At the LDA level, trigonal CGe3Si4 (space group P3m1) shows a volume of 17.9 Å³/atom.
According to PBE+D3, the (110) face of MgO (11.9 Å thick film) (remark: doubtful: it includes the strain energy of another functional's geometry) has a surface energy of 2.78 J/m2. In the lab, MgO (Fm-3m) shows a surface energy of 1.2 J/m² (experimental).